DFT results

compound & case & method & remark & result \\
\hline
Pca2₁ Hf0.5Zr0.5O2 with 3.12% Sr on cation sites, compensated by vacancies on 1.56% of O sites & (001) film at -3% biaxial strain, one quasi-random Zr16Hf15SrO63 cell & HSE06 on r2SCAN+rVV10 geometries & not checked against measurements & calculated band-gap energy (counting any defect levels) 5.3 eV \\
antipolar orthorhombic Pbca HfO2 & clamped to the polar phase's (101) plane at -1% biaxial strain, in its own lowest orientation & PBEsol & not checked against measurements & calculated band-gap energy 4.3 eV \\
ML WS2/ML Ga2S3 vdW heterostructure (Ga2S3 in the polar α-In2Se3 phase) & 2×2 on √3×√3 cells, rotated by 30°, the polar layer strained to fit, the polar layer's dipole away from WS2, which lies on its sixfold side & HSE06 on r2SCAN+rVV10 geometries & not checked against measurements & calculated band-gap energy 1.1 eV \\
wurtzite-type GaN with calcium substituted on 8.33% and zirconium on 8.33% of the cation sites & (0001) film at 0% biaxial strain, one quasi-random Ga40Ca4Zr4N48 cell & LDA & the same calculation in HSE06 missed its lab check & calculated band-gap energy (counting any defect levels) 1.8 eV \\